Simulation summary

monoclinic hafnia (P2$_{1}$/c, No. 14), Ba replacing Hf (BaHf), spin magnetic moments of 0 and 1 μB in charge states 0 and -1, respectively by HSE06 hybrid DFT (remark: one charge is never the lowest (negative U); the host also self-traps holes; such energies were too low in their lab check) -> E$_{abs}$ for hole photoemission to the valence band from q = 0 (vertical) 5.67 eV